Computed values

amorphous In-Ga-Zn oxide (In:Ga:Zn = 4:1:1), O atom (bonded to 3 In; 2.81 Å from the defect) at an O vacancy holding one H (charge -1; as H on metal; the missing O was bonded to 3 In; nearest metals In at 2.0 Å, In at 2.1 Å, In at 2.3 Å, In at 3.1 Å and In at 3.3 Å) by LAK on r2SCAN geometries (remark: such values missed their lab check; a learned potential made the glass; metals trap two of the electrons, and in HSE06 such forms are almost never as stable as charge +1; includes a lasting rearrangement of the glass) → quadrupole coupling C_Q of ¹⁷O 4.28 MHz
Al(C₂H₅)₂I adsorbed on the Al-terminated (110) surface of γ-TiAl by optB88-vdW//rev-vdW-DF2 (remark: the same calculation in rev-vdW-DF2 missed its lab check on binding energies; some starts fell apart, so it may be short-lived) → harmonic free energy of adsorption at 10 Pa (200 °C) -0.07 eV, harmonic free energy of adsorption at 10 Pa (300 °C) 0.21 eV